Calculated properties

Calculations on AuSbSO<sub>2</sub>F<sub>6</sub> [P2<sub>1</sub>/c, #14] with HSE yield a calculated E<sub>g</sub>^dir of 2.90 eV.